Calculated properties

triclinic C₆H₁₀N₄O₈S₂Zn [P1̄] / hybrid DFT (HSE06) / calculated energy gap 6.2 eV